Calculated properties

Q: What does r2SCAN meta-GGA give for Ca2La2MgTi3O12 (space group P1)?
A: The shear modulus is 92 GPa and the E is 231 GPa.

Task: estimate the r2SCAN+rVV10 result for HgIn4Te2Se (space group P2/m).
Answer: shear modulus 15 GPa and E 41 GPa

Task: estimate the r2SCAN+rVV10 result for bismuth scandate (space group No. 161).
Answer: shear modulus 44 GPa and E 116 GPa

Q: What does r2SCAN meta-GGA give for θ-Al₁₃Fe₄ (space group No. 12)?
A: The shear modulus is 85 GPa and the E is 207 GPa.

Task: estimate the DFT (PBEsol) result for ZrTaN (space group P4/nmm).
Answer: shear modulus 98 GPa and E 258 GPa

Q: What does r2SCAN+rVV10 give for mercury cadmium zinc selenide (Hg₂Cd₂ZnSe₅) (space group No. 5)?
A: The shear modulus is 16 GPa and the E is 44 GPa.

Q: What does r2SCAN meta-GGA give for GaLaOS₂ (space group No. 57)?
A: The shear modulus is 40 GPa and the E is 103 GPa.

Q: What does r2SCAN meta-GGA give for ScNiB2 (space group Pnma)?
A: The shear modulus is 148 GPa and the E is 355 GPa.

Task: estimate the r2SCAN meta-GGA result for Ti₄GeSi₃ (space group No. 11).
Answer: shear modulus 99 GPa and E 243 GPa

Task: estimate the r2SCAN meta-GGA result for calcium gold silicide (CaAu₂Si₂) (space group No. 139).
Answer: shear modulus 42 GPa and E 110 GPa

Task: estimate the r2SCAN+rVV10 result for Ba3Pt4Bi4 (space group Immm).
Answer: shear modulus 16 GPa and E 46 GPa

Task: estimate the r2SCAN+rVV10 result for In₂MgGeN₄ (space group No. 121).
Answer: shear modulus 69 GPa and E 179 GPa

Q: What does r2SCAN meta-GGA give for neodymium gallium oxide (Nd₃GaO₆) (space group No. 36)?
A: The shear modulus is 56 GPa and the E is 148 GPa.

Task: estimate the r2SCAN meta-GGA result for intermetallic TaAl₂ (space group No. 141).
Answer: shear modulus 90 GPa and E 224 GPa

Q: What does r2SCAN+U give for A-site-ordered perovskite Cr₄Cu₃YO₁₂?
A: The shear modulus is 124 GPa and the E is 316 GPa.

Q: What does r2SCAN+U give for Cu2FeO2(BO3) (space group P21/c)?
A: The shear modulus is 63 GPa and the E is 165 GPa.

Task: estimate the r2SCAN+rVV10 result for La3AlS6 (space group Cmc21).
Answer: shear modulus 25 GPa and E 66 GPa

Task: estimate the r2SCAN meta-GGA result for titanium tungsten boride (TiWB) (space group No. 63).
Answer: shear modulus 142 GPa and E 358 GPa

Task: estimate the r2SCAN meta-GGA result for Zr3Au2Al (space group Fd-3m).
Answer: shear modulus 45 GPa and E 121 GPa

Task: estimate the r2SCAN meta-GGA result for Mn3Ru (space group Cmcm).
Answer: shear modulus 60 GPa and E 154 GPa

Q: What does r2SCAN meta-GGA give for Sr₂SiO₃Cl₂ (space group No. 87)?
A: The shear modulus is 26 GPa and the E is 68 GPa.

Task: estimate the r2SCAN+rVV10 result for thulium sulfide (Tm₃S₄) (space group No. 65).
Answer: shear modulus 52 GPa and E 128 GPa

Task: estimate the r2SCAN+rVV10 result for Zn2SeS (space group P3m1).
Answer: shear modulus 32 GPa and E 83 GPa

In the lab, B2O3 (amorphous) shows a shear modulus of 6.9 GPa and a Young's modulus of 17.5 GPa.
Task: estimate the r2SCAN meta-GGA result for α-boron oxide.
Answer: shear modulus 51 GPa and E 115 GPa